Computed values

## Y2SI (R-3m)
r2SCAN meta-GGA results
density: 5.38 g/cm³
energy above competing phases: 185 meV/atom
cohesive energy: 4.65 eV/atom
states at Fermi level: 0.78 per eV per atom

## Po1 Sn1 Th2 (P63/mmc, no. 194)
r2SCAN meta-GGA results
density: 9.59 g/cm³
energy above competing phases: 22 meV/atom
cohesive energy: 5.12 eV/atom
states at Fermi level: 0.44 per eV per atom

## KZnScTe3 (Cmcm)
r2SCAN meta-GGA results
density: 4.69 g/cm³
energy above competing phases: 8 meV/atom
cohesive energy: 3.37 eV/atom

## α-CsPbI3
r2SCAN+rVV10 results
density: 4.86 g/cm³
energy above competing phases: 59 meV/atom
cohesive energy: 2.79 eV/atom

## C1 Cl1 La2 (P63/mmc, no. 194)
r2SCAN meta-GGA results
density: 5.68 g/cm³
energy above competing phases: 6 meV/atom
cohesive energy: 5.45 eV/atom
states at Fermi level: 0.43 per eV per atom

## Al1 Mg1 N3 Si1 (Cc, no. 9)
r2SCAN meta-GGA results
density: 3.19 g/cm³
energy above competing phases: 0 meV/atom
cohesive energy: 5.51 eV/atom

## Ga3Al2SiSb4 (C2)
r2SCAN meta-GGA results
density: 4.69 g/cm³
energy above competing phases: 70 meV/atom
cohesive energy: 3.18 eV/atom
states at Fermi level: 0.28 per eV per atom

## L12 ScIr3 (Pm-3m, no. 221)
r2SCAN meta-GGA results
density: 17.16 g/cm³
energy above competing phases: 6 meV/atom
cohesive energy: 7.01 eV/atom
states at Fermi level: 1.07 per eV per atom